Computed values

* monoclinic CsPrSiTe4 [P21/m]: r2SCAN+rVV10 mean Bader effective charge QB of Cs 0.80 e, mean Bader effective charge QB of Pr 1.78 e, mean Bader effective charge QB of Si 0.95 e, mean Bader effective charge QB of Te -0.88 e
* monoclinic Ra2OsO5(OH) [Cm]: r2SCAN magnetization M 0.0 μ_B/atom
* Sc2PtAuGe2 [P3m1]: r2SCAN mean ε2 over 800–2500 nm (interband only, no Drude term) 13
* orthorhombic V6WRu [Amm2]: r2SCAN bulk modulus B0 227 GPa